compound & system & functional & remark & result \\
\hline
α-Al₂O₃(0001) after hydroxylation, with 5.1 OH/nm² in terminal and 5.1 OH/nm² in bridging positions & Cl atom (in BCl2; bonded to B; one of 2 alike) of reacted BCl3 (split into BCl2 (on O) and Cl (on Al)), coverage 0.73 per nm² & HSE06 ΔSCF on r2SCAN+rVV10 geometries & not checked against measurements; other products may be lower & Cl 2p3/2 binding energy shift relative to Cl bonded to B in gas-phase BCl₃ -2.02 eV \\
clean β-Ga₂O₃(010) slab & Cl atom (in Cl4Ta; bonded to Ta, and to Ga of the surface; Cl-Ta 2.71 Å, Cl-surface Ga 2.26 Å) of reacted TaCl5 (split into Cl4Ta (on Ga and O) and Cl (on Ga)), coverage 0.73 per nm² & PBEsol ΔSCF on r2SCAN+rVV10 geometries & not checked against measurements; the surface is metastable, as it has a lower form; other products may be lower & Cl 2p3/2 core-level shift vs. the mean of the 5 Cl atoms bonded to Ta in gas-phase TaCl₅ -1.04 eV \\
Ge(100)-(2×1), with one SH and one H on each dimer, and every SH on the same side of the row & Cl atom (in Cl3Hf; bonded to Hf; Cl-Hf 2.38 Å; one of 2 alike) of the adsorbed product of the step S-H* + HfCl4 → S-HfCl3* + HCl, coverage 0.78 per nm² & HSE06 ΔSCF on r2SCAN+rVV10 geometries & not checked against measurements; the product may have lower forms & Cl 2p3/2 binding energy shift relative to Cl bonded to Hf in gas-phase HfCl₄ -2.56 eV \\
bare Si(100) slab with p(2×2) dimer buckling & Cl atom (in Cl4Ta; bonded to Ta, and to Si of the surface) of reacted TaCl5 (split into Cl4Ta (on Si) and Cl (on Si)), coverage 0.85 per nm² & HSE06 ΔSCF on r2SCAN+rVV10 geometries & not checked against measurements; other products may be lower & Cl 2p3/2 core-level shift vs. the mean of the 5 Cl atoms bonded to Ta in gas-phase TaCl₅ -1.35 eV \\
clean W(110) & Cl atom (bonded to Ta, and to W of the surface; one of 2 alike) of intact adsorbed TaCl5, coverage 0.88 per nm² & r2SCAN ΔSCF on r2SCAN+rVV10 geometries & not checked against measurements; partly dissociated, with a bond stretched by over 18%; at best metastable, as a reacted form is lower & ΔEB(Cl 2p3/2) + Φ(adsorbate-free surface), relative to the average over 5 Cl bonded to Ta in gaseous TaCl₅ -1.83 eV; initial-state part of the Cl 2p3/2 shift (relative to Cl bonded to Ta in gaseous TaCl5, a mean over 5 such atoms, after adding the adsorbate-free surface's work function) 0.53 eV; final-state (screening) part of the Cl 2p3/2 shift (relative to Cl bonded to Ta in gaseous TaCl5, a mean over 5 such atoms, after adding the adsorbate-free surface's work function) -2.36 eV \\
bare 4H-SiC(112̄0) & Cl atom (bonded to Si of the surface) of reacted HCl (split into Cl (on Si) and H (on C)), coverage 0.93 per nm² & HSE06 ΔSCF on r2SCAN+rVV10 geometries & not checked against measurements; other products may be lower & Cl 2p3/2 binding energy shift relative to Cl bonded to H in gas-phase HCl -3.38 eV \\
silanol-terminated SiO₂ (α-cristobalite, (101) face) with 4.9 single ≡Si–OH sites per nm² & Cl atom (in Cl2HO3Si; bonded to Si; one of 2 alike) of the adsorbed product of the step O-SiHCl2* + O3 → O-SiCl2(OOOH)* (earlier: SiHCl3 binds at O-H and loses Cl as HCl), coverage 0.61 per nm² & PBEsol ΔSCF on r2SCAN+rVV10 geometries & not checked against measurements; the product may have lower forms & Cl 2p3/2 binding energy shift relative to Cl bonded to Si in gas-phase SiHCl₃ -0.58 eV \\
clean (1̄11)-oriented monoclinic ZrO₂ surface & Cl atom (in C2H6ClSi; bonded to Si, and to Zr of the surface) of reacted SiMe2Cl2 (split into C2H6ClSi (on O and Zr) and Cl (on Zr)), coverage 0.75 per nm² & r2SCAN ΔSCF on r2SCAN+rVV10 geometries & not checked against measurements; other products may be lower & core-level Cl 2p3/2 binding-energy shift (relative to Cl bonded to Si in gaseous SiMe2Cl2) -0.78 eV; initial-state part of the Cl 2p3/2 shift (relative to Cl bonded to Si in gaseous SiMe2Cl2) 0.55 eV; final-state (screening) part of the Cl 2p3/2 shift (relative to Cl bonded to Si in gaseous SiMe2Cl2) -1.33 eV \\
bare Cu(111) & Cl atom (bonded to Ta, and to Cu of the surface; one of 4 alike) of intact adsorbed TaCl5, coverage 1.14 per nm² & r2SCAN ΔSCF on r2SCAN+rVV10 geometries & not checked against measurements & ΔEB(Cl 2p3/2) + Φ(adsorbate-free surface), relative to the average over 5 Cl bonded to Ta in gaseous TaCl₅ -2.39 eV; initial-state part of the Cl 2p3/2 shift (relative to Cl bonded to Ta in gaseous TaCl5, a mean over 5 such atoms, after adding the adsorbate-free surface's work function) 0.14 eV; final-state (screening) part of the Cl 2p3/2 shift (relative to Cl bonded to Ta in gaseous TaCl5, a mean over 5 such atoms, after adding the adsorbate-free surface's work function) -2.53 eV \\
bare NiSi (010) substrate (Pnma axes, b < a, c) & Cl atom (in Cl4W; bonded to W) of reacted WCl5 (split into Cl4W (on Ni and Si) and Cl (on Si)), coverage 0.89 per nm² & PBEsol ΔSCF on r2SCAN+rVV10 geometries & not checked against measurements; the thin slab distorts; the surface is metastable, as it has a lower form; other products may be lower; a charge-transfer final state, so the main line may lie higher & Cl 2p3/2 binding energy shift relative to Cl bonded to H in gas-phase HCl (work function of the adsorbate-free surface added) -4.19 eV \\
clean Al(111) & Cl atom (bonded to Al of the surface) of reacted SiHCl3 (split into Cl2HSi (on Al) and Cl (on Al)), coverage 0.91 per nm² & PBEsol ΔSCF on r2SCAN+rVV10 geometries & not checked against measurements; other products may be lower & Cl 2p3/2 binding energy shift relative to Cl bonded to Si in gas-phase SiHCl₃ (work function of the adsorbate-free surface added) -4.24 eV \\
clean Ta(110) & Cl atom (in Cl3W; bonded to W, and to 3 Ta of the surface; one of 3 alike) of the adsorbed product of the step WCl4* → WCl3* + Cl* (earlier: WCl5 dissociates at its bond to Cl), coverage 0.81 per nm² & RPBE ΔSCF on r2SCAN+rVV10 geometries & not checked against measurements; the product may have lower forms & Cl 2p3/2 binding energy shift relative to Cl bonded to H in gas-phase HCl (work function of the adsorbate-free surface added) -2.61 eV \\